Crystal; Symmetry; Case; Functional; 3rd-order/2nd-order force ratio in percent for thermal displacements with classical statistics; % of heat-carrying phonon scattering from 4ph processes; Coherences' conductivity κ_C as a percentage of total lattice thermal conductivity
SrV4O9; P4/n; at 300 K; r²SCAN+U; 16; 6; 6